Q: What does ωB97X-D3(BJ) give for the reactant-side complex (gas-phase protolysis, InCl3 + CH3CH2OH → In(CH3CH2O)Cl2 + HCl) (spin singlet)?
A: The r(H–Cl) for the bond made in the reaction is 2.96 Å and the MBO(H–Cl) for the bond formed during the reaction is 0.00.

Q: What does DFT (PBEsol) give for the band of the rock of CH3 bonded to Si (the highest in wavenumber of 3 such; 3 modes per cell) at the reacting site after the step O-H* + SiMe3(NMe2) → O-SiMe3* + HNMe2 on α-quartz SiO2(0001) covered with geminal silanols at a density of 9.7 nm⁻² (1.4 nm² surface cell) (remark: such values missed their lab check in r2SCAN+rVV10; the product may have lower forms)?
A: The intensity-weighted band center in the harmonic approximation is 845 cm-1.

Q: What does HSE06 on r2SCAN geometries give for an O atom (bonded to 4 In; to 3 In without the defect; 3.97 Å from the defect) at interstitial H (charge +1; as a hydroxyl; nearest metals Zn at 2.3 Å, In at 2.6 Å, In at 2.6 Å, In at 2.6 Å and In at 3.0 Å) in non-crystalline In–Ga–Zn oxide with [In]:[Ga]:[Zn] = 3:1:1 (remark: such values missed their lab check; a learned potential made the glass; the structure isn't a minimum in HSE06; includes a lasting rearrangement of the glass)?
A: The NQCC C_Q for ¹⁷O is 2.69 MHz.

Task: estimate the rev-vdW-DF2//r2SCAN+rVV10 result for the etch step (*N)2(*NH)SiF + HF(g) + NH3(g) → (*N)(*NH)SiF2 + *NH + NH3(g) (HF breaking the Si-N back bond (to *N), with NH3 as the proton's relay) on NH2/NH-terminated β-Si3N4(0001) (6.0 and 6.0 nm⁻², respectively) (1.50 nm² supercell) (remark: not checked against measurements).
Answer: overall reaction energy, separated reactants to separated products 0.23 eV, ΔE (separated reactants → separated products, best site) -0.11 eV and E(adsorbed products) − E(separated reactants) 0.03 eV

Q: What does r2SCAN+rVV10 give for the reaction Si-O + HF → Si-F + H-O of one molecule with one Si-O bond in a-CaMgSi2O6 (one Si–O site (1.62 Å) chosen for a low transition state, Si attacked and bonded to 4 O, O leaving and bonded to 1 Si and 2 Mg at 110° and 120° to the bond, measured in the product) (remark: a learned potential made the glass; other bonds change too; the attacked bond doesn't fully break)?
A: The atoms-in-molecules (AIM) charge on the Si undergoing attack is 3.25 e, the q_Bader(leaving O) is -1.51 e, the Bader charge q of the F from the incoming molecule is -0.86 e and the atoms-in-molecules (AIM) net charge of the transferred hydrogen is 0.68 e.

Task: estimate the HSE06 hybrid DFT result for Ni on the Sn site in tetragonal rutile tin(IV) oxide (charge +1, spin 1/2, about C2v symmetry, nucleus: O with 1 Ni at 1.93 Å and 2 Sn at 2.30 Å, with the most spin).
Answer: ¹⁷O A-tensor eigenvalue of smallest magnitude 66.8 MHz, ¹⁷O principal hyperfine coupling constant (middle by magnitude) 76.6 MHz, ¹⁷O HFC principal value A_ii (greatest in magnitude) -325 MHz and core spin-polarisation contribution to A_iso(¹⁷O) 119 MHz

Q: What does transition-state theory with Eckart tunneling on r2SCAN-D4//ωB97X-D3(BJ) give for the gas-phase reaction CoCp(CO) + Si(OOH)(OSiH3)3 → CoH(OOSi(OSiH3)3)Cp(CO) (second reactant: a molecular model of a hydroperoxide; surface modeled: silica) (remark: not checked against measurements; needs a change of spin, so may be far slower)?
A: The log10 k (k in cm³ molecule⁻¹ s⁻¹, 100 °C, singlet path, high-pressure limit) is -19.0, the log10 k (k in cm³ molecule⁻¹ s⁻¹, 200 °C, singlet path, high-pressure limit) is -18.8, the log10 k (k in cm³ molecule⁻¹ s⁻¹, 300 °C, singlet path, high-pressure limit) is -18.6 and the log10 k (k in cm³ molecule⁻¹ s⁻¹, 400 °C, singlet path, high-pressure limit) is -18.5.

Task: estimate the LAK on r2SCAN geometries result for an O atom (bonded to 4 In at 2.08 to 2.24 Å) in amorphous In-Ga mixed oxide with a molar In-to-Ga ratio of 2:1 (pristine, quenched model 5) (remark: such values missed their lab check; a learned potential made the glass).
Answer: NQCC C_Q for ¹⁷O 2.25 MHz

Q: What does r2SCAN meta-GGA give for a Ga atom (bonded to 4 O; 3.94 Å from the defect) at interstitial H (charge +1; as a hydroxyl; nearest metals Ga at 2.5 Å, Ga at 2.6 Å, In at 2.7 Å, Ga at 3.2 Å and Ga at 3.4 Å) in amorphous In-Ga oxide (In:Ga = 1:5) (remark: not checked against measurements; a learned potential made the glass; includes a lasting rearrangement of the glass; without the cell's charged background, about 0.2 eV higher per unit of positive charge; with the core hole its sign may differ)?
A: The Ga 1s XPS binding energy shift (initial-state approximation) referenced to the mean of all Ga sites in the defect-free film is -0.33 eV and the initial-state contribution to the Ga 1s binding energy shift, referenced to the same atom with no defect present is -0.10 eV.

Task: estimate the HSE06 hybrid DFT result for a vacant Al site close to the coherent, pseudomorphic Al0.25Ga0.75N/GaN(0001) interface (4.2 Å into the Al0.25Ga0.75N from interface 1, the Ga face, (0001), of GaN against Al0.25Ga0.75N, at a site bonded to 4 N, Fermi level at the VBM of GaN, against fcc Al) (remark: one site in one model; a broken-symmetry spin state; a hybrid's energy for a metal is a doubtful reference; not checked against measurements).
Answer: formation energy (q = +1) 8.97 eV

Q: What does DD-PBE0 on HSE06 geometries give for the Be–H complex (Be_Si–H_i) in 4H-carborundum (4H polytype, charge 0, spin 1/2, on the quasi-cubic site of Si, about C1 symmetry, nucleus: H with 1 C at 1.08 Å, part of the defect, 2.45 Å from the atom with the most spin)?
A: The A_iso(¹H) is 0.26 MHz, the ¹H anisotropic hyperfine constant b (A∥ = a + 2b) is 1.81 MHz and the net spin within the atom's Voronoi cell is 0.004 electrons.

Q: What does r2SCAN meta-GGA give for Mg on In's site at the In core of the 30° Shockley partial in InP (indium monophosphide) (F-43m) (Burgers vector 1/6⟨112⟩, line along ⟨110⟩, glide plane (111), core structure: glide set, with its core atoms paired along the line, one defect per 16.7 Å of line) (remark: this method missed its lab check in Si; includes the potential of a charged line, which depends on the cell)?
A: The binding energy to the dislocation, positive if they attract, Fermi level 65% of the way up the gap, charge +1 at the core and -1 in the bulk is 0.44 eV and the E_b to the dislocation (q = -1, E_b > 0 attractive) is 0.03 eV.

Task: estimate the HSE06 on r2SCAN geometries result for an O atom (bonded to 4 Zn; 3.70 Å from the defect) at an O vacancy with one H 3.7 Å away (charge -1; as H on metal; the missing O was bonded to 2 Ga and 1 Zn; the metals nearest to the vacant site are Zn at 1.4 Å, In at 1.9 Å, Zn at 2.3 Å, Ga at 3.0 Å and Zn at 3.3 Å) in amorphous In-Ga-Zn oxide (In:Ga:Zn = 1:1:2) (remark: such values missed their lab check; a learned potential made the glass; metals trap two of the electrons, and in HSE06 such forms are almost never as stable as charge +1).
Answer: NQCC C_Q for ¹⁷O 1.16 MHz

Q: What does r2SCAN meta-GGA give for the Hf–N complex (Hf_In–N_O) in bixbyite diindium trioxide (charge 0, C1 symmetry, atom: the defect's N, with 1 Hf and 3 In as neighbours)?
A: The ω_E (stiffest axis, all other atoms clamped) is 668 cm-1, the second-highest vibrational wavenumber from the single-atom partial Hessian (all other atoms frozen) is 525 cm-1 and the ν̃_E (softest axis, all other atoms fixed) is 473 cm-1.

Task: estimate the RPBE result for Zn-decorated (21-31) twin boundary in hcp Ru (one impurity atom per 0.93 nm²) (remark: the same calculation in r2SCAN missed its lab check).
Answer: E_seg,min (from a bulk Ru substitutional site, negative if bound) -0.62 eV

Task: estimate the HSE06 hybrid DFT result for diffusion of interstitial Ge in cubic boron monoarsenide (F-43m) (path: the lowest for long-range travel, charge 0) (remark: not checked against measurements).
Answer: ΔP_min, lowest principal value of the transition-state elastic dipole tensor less the orientational average of the ground-state one (P > 0 for expansion) -12.1 eV, intermediate principal component of the activation elastic dipole, saddle point minus orientation-averaged ground state (positive if it expands the crystal) -6.4 eV and maximum eigenvalue of the elastic dipole difference P_saddle − ⟨P_gs⟩, with ⟨ ⟩ the average over orientations (positive = expansive) 10.4 eV